First-principles data

Calculations on a Ga atom (neighbours O at 1.81, 1.85 and 1.94 Å; nearest metal Zn at 2.99 Å; 1.82 Å from the defect) with the most spin in its sphere at an O vacancy (charge +1; the missing O was bonded to 1 In, 1 Ga and 2 Zn; nearest metals Ga at 1.8 Å, Zn at 2.1 Å, Zn at 2.5 Å, In at 2.6 Å and Ga at 3.5 Å) in amorphous phase of InGaZnO₄ (3 K/ps quench) with HSE06 on r2SCAN geometries (remark: a learned potential made the glass; it may ionize in a larger cell; this form is never the stable one in HSE06) yield a site-projected s spin magnetisation (PAW sphere) of 0.075 electrons, an α minus β p-electron population in the atom's PAW sphere of 0.081 electrons and a n_d↑ − n_d↓ in the atom's PAW sphere of 0.013 electrons.
Calculations on an O atom (neighbours Ga at 1.89 Å (which has 5 O), Ga at 1.92 Å (3 O), Zn at 1.96 Å (4 O), Zn at 2.25 Å (5 O); 3.26 Å from the defect) at an O vacancy holding one H (charge 0; as H on metal; the missing O was bonded to 2 Ga and 1 Zn; nearest metals Ga at 1.7 Å, Ga at 1.8 Å, Zn at 2.0 Å, Ga at 3.5 Å and Zn at 3.6 Å) in amorphous In-Ga-Zn-O (In:Ga:Zn = 1:3:2) with DFT (r2SCAN) (remark: a learned potential made the glass; this form is never the stable one in HSE06) yield a site-projected s spin magnetisation (PAW sphere) of 0.004 electrons and an α minus β p-electron population in the atom's PAW sphere of 0.044 electrons.
Calculations on an O atom (neighbours Ga at 1.84 Å (which has 4 O), Ga at 1.89 Å (3 O), Ga at 1.91 Å (5 O); 3.19 Å from the defect) at an O vacancy (charge +1; the missing O was bonded to 1 Ga and 2 Zn; nearest metals Ga at 1.9 Å, Zn at 2.3 Å, Zn at 2.5 Å, Ga at 3.3 Å and Ga at 3.5 Å) in non-crystalline Ga-Zn oxide of metal composition Ga:Zn = 5:1 with LAK on r2SCAN geometries (remark: a learned potential made the glass; this form is never the stable one in HSE06) yield a site-projected s spin magnetisation (PAW sphere) of 0.007 electrons and an α minus β p-electron population in the atom's PAW sphere of 0.047 electrons.
Calculations on an In atom (neighbours O at 2.12, 2.16, 2.18, 2.19, 2.20 and 2.24 Å; nearest metal In at 3.14 Å; 5.31 Å from the defect) at an O vacancy (charge +1; the missing O was bonded to 1 In and 3 Zn; nearest metals In at 2.2 Å, Zn at 2.2 Å, Zn at 2.3 Å, Zn at 2.5 Å and Zn at 3.7 Å) in amorphous In-Ga-Zn-O (In:Ga:Zn = 2:1:2) with DFT (r2SCAN) (remark: a learned potential made the glass; it may ionize in a larger cell; this form is never the stable one in HSE06) yield a site-projected s spin magnetisation (PAW sphere) of 0.003 electrons, an α minus β p-electron population in the atom's PAW sphere of 0.000 electrons and a n_d↑ − n_d↓ in the atom's PAW sphere of 0.000 electrons.
Calculations on an In atom (neighbours O at 2.08, 2.13, 2.18, 2.28, 2.29 and 2.30 Å; nearest metal In at 3.26 Å; 4.43 Å from the defect) at an O vacancy (charge +1; the missing O was bonded to 2 In and 2 Ga; nearest metals Ga at 1.8 Å, Ga at 2.2 Å, In at 2.5 Å, In at 2.6 Å and In at 3.6 Å) in amorphous In-Ga oxide (In:Ga = 3:1) with HSE06 on r2SCAN geometries (remark: a learned potential made the glass; it may ionize in a larger cell; this form is never the stable one in HSE06) yield a site-projected s spin magnetisation (PAW sphere) of 0.003 electrons, an α minus β p-electron population in the atom's PAW sphere of 0.001 electrons and a n_d↑ − n_d↓ in the atom's PAW sphere of 0.000 electrons.
Calculations on an O atom (neighbours Ga at 1.86 Å (which has 3 O), Zn at 1.95 Å (4 O), Zn at 1.99 Å (4 O), Zn at 2.20 Å (5 O); 2.77 Å from the defect) at an O vacancy (charge +1; the missing O was bonded to 1 Ga and 2 Zn; nearest metals Ga at 1.6 Å, Zn at 1.7 Å, Zn at 2.6 Å, Ga at 3.0 Å and Zn at 3.7 Å) in amorphous In-Ga-Zn-O (In:Ga:Zn = 1:3:6) with HSE06 on r2SCAN geometries (remark: a learned potential made the glass; this form is never the stable one in HSE06) yield a site-projected s spin magnetisation (PAW sphere) of 0.004 electrons and an α minus β p-electron population in the atom's PAW sphere of 0.065 electrons.
With DFT (r2SCAN), we obtain for an In atom (neighbours O at 2.09, 2.11, 2.16, 2.20 and 2.25 Å; nearest metal In at 3.20 Å; 3.62 Å from the defect) at an O vacancy holding one H (charge 0; as H on metal; the missing O was bonded to 3 In; nearest metals In at 2.0 Å, In at 2.0 Å, In at 2.7 Å, In at 3.4 Å and In at 3.5 Å) in non-crystalline In-Zn oxide of metal composition In:Zn = 2:1 (remark: a learned potential made the glass; it may ionize in a larger cell; this form is never the stable one in HSE06) a site-projected s spin magnetisation (PAW sphere) of 0.002 electrons, an α minus β p-electron population in the atom's PAW sphere of 0.001 electrons and a n_d↑ − n_d↓ in the atom's PAW sphere of 0.001 electrons.
Calculations on a Ga atom (neighbours O at 1.83, 1.85 and 1.94 Å; nearest metal Ga at 3.06 Å; 1.91 Å from the defect) with the most spin in its sphere at an O vacancy (charge +1; the missing O was bonded to 3 Ga; nearest metals Ga at 1.9 Å, Ga at 2.2 Å, Ga at 2.6 Å, Ga at 2.7 Å and Ga at 2.9 Å) in Ga₂O₃ (amorphous) with HSE06 on r2SCAN geometries (remark: a learned potential made the glass; this form is never the stable one in HSE06) yield a site-projected s spin magnetisation (PAW sphere) of 0.154 electrons, an α minus β p-electron population in the atom's PAW sphere of 0.113 electrons and a n_d↑ − n_d↓ in the atom's PAW sphere of 0.005 electrons.
Calculations on an In atom (neighbours O at 2.08, 2.15, 2.16, 2.18 and 2.19 Å; nearest metal Zn at 3.16 Å; 5.02 Å from the defect) at an O vacancy (charge +1; the missing O was bonded to 2 In, 1 Ga and 1 Zn; nearest metals In at 2.1 Å, Zn at 2.3 Å, In at 2.6 Å, In at 3.2 Å and Ga at 3.2 Å) in amorphous In-Ga-Zn-O (In:Ga:Zn = 5:1:3) with DFT (r2SCAN) (remark: a learned potential made the glass; it may ionize in a larger cell; this form is never the stable one in HSE06) yield a site-projected s spin magnetisation (PAW sphere) of 0.005 electrons, an α minus β p-electron population in the atom's PAW sphere of 0.000 electrons and a n_d↑ − n_d↓ in the atom's PAW sphere of 0.000 electrons.
Calculations on a Ga atom (neighbours O at 1.82, 1.84, 1.84 and 1.88 Å; nearest metal Zn at 3.01 Å; 4.8 Å from the defect) at an O vacancy (charge +1; the missing O was bonded to 2 Ga and 1 Zn; nearest metals Ga at 1.8 Å, Zn at 2.2 Å, Ga at 2.9 Å, Zn at 2.9 Å and Ga at 3.2 Å) in amorphous Ga-Zn oxide (Ga:Zn = 1:1) with LAK on r2SCAN geometries (remark: a learned potential made the glass; this form is never the stable one in HSE06) yield a site-projected s spin magnetisation (PAW sphere) of 0.002 electrons, an α minus β p-electron population in the atom's PAW sphere of 0.003 electrons and a n_d↑ − n_d↓ in the atom's PAW sphere of 0.002 electrons.
With DFT (r2SCAN), we obtain for an H atom (neighbours Ga at 1.96 Å (which has 4 O); nearest O at 2.62 and 2.63 Å; H at 0.884 Å) at an O vacancy holding two H (charge +1; as H2; the missing O was bonded to 3 Ga; nearest metals Ga at 2.2 Å, Ga at 2.2 Å, Ga at 2.5 Å, In at 3.5 Å and Ga at 3.7 Å) in amorphous In-Ga oxide (In:Ga = 1:5) (remark: a learned potential made the glass; it may ionize in a larger cell; this form is never the stable one in HSE06) a site-projected s spin magnetisation (PAW sphere) of 0.040 electrons.
Calculations on a Ga atom (neighbours O at 1.82, 1.84 and 1.86 Å; nearest metal Ga at 2.94 Å; 1.88 Å from the defect) with the most spin in its sphere at an O vacancy (charge +1; the missing O was bonded to 1 In and 1 Ga; nearest metals Ga at 1.9 Å, In at 1.9 Å, Ga at 2.7 Å, Zn at 3.0 Å and Ga at 3.6 Å) in amorphous In-Ga-Zn oxide (In:Ga:Zn = 1:4:1) with HSE06 on r2SCAN geometries (remark: a learned potential made the glass; this form is never the stable one in HSE06) yield a site-projected s spin magnetisation (PAW sphere) of 0.068 electrons, an α minus β p-electron population in the atom's PAW sphere of 0.094 electrons and a n_d↑ − n_d↓ in the atom's PAW sphere of 0.011 electrons.